antiperovskite La3AlC / DFT-r2SCAN / d_NN(La–C): 2.61 Å / d_NN(La–Al): 3.69 Å
YPtGe in Pnma, orthorhombic / DFT-r2SCAN / d_NN(Pt–Ge): 2.54 Å / d_NN(Y–Pt): 3.01 Å
K2AlH4F in P4/mmm, tetragonal / DFT-r2SCAN / d_NN(Al–H): 1.73 Å / d_NN(Al–F): 1.89 Å / d_NN(K–H): 2.81 Å
Y3Ir2Si4 in C2/m, monoclinic / DFT-r2SCAN / d_NN(Ir–Si): 2.37 Å / d_NN(Y–Si): 2.86 Å
CaUS3 in Pnma / DFT-r2SCAN / d_NN(U–S): 2.73 Å / d_NN(Ca–S): 2.81 Å
C3H9Cl2PPt in P2_1/c, monoclinic / r²SCAN+rVV10 / d_NN(C–H): 1.09 Å / d_NN(C–P): 1.80 Å / d_NN(Pt–P): 2.20 Å / d_NN(Pt–Cl): 2.30 Å
MgIr2In2 in Immm, orthorhombic / DFT-r2SCAN / shortest Ir–Ir bond length: 2.59 Å / d_NN(Mg–Ir): 2.64 Å / d_NN(Ir–In): 2.74 Å
B2 OsAl / DFT-r2SCAN / d_NN(Os–Al): 2.60 Å
Ag2PbPuCl8 in P-1, triclinic / r²SCAN+rVV10 / d_NN(Pu–Cl): 2.62 Å / d_NN(Ag–Cl): 2.63 Å / d_NN(Pb–Cl): 2.78 Å
CaMn2ZrO6 in R3, rhombohedral / r²SCAN+U / d_NN(Mn–O): 1.91 Å / d_NN(Zr–O): 2.07 Å / d_NN(Ca–O): 2.30 Å
C12H12Fe2O8S2 in P-1 / r²SCAN+rVV10 / d_NN(H–C): 1.09 Å / d_NN(C–O): 1.14 Å / d_NN(Fe–C): 1.76 Å / d_NN(C–S): 1.83 Å
Li4FeSbTe2O12 in P1 / r²SCAN+U / d_NN(Te–O): 1.86 Å / d_NN(Li–O): 1.90 Å / d_NN(Fe–O): 1.95 Å / d_NN(Sb–O): 1.95 Å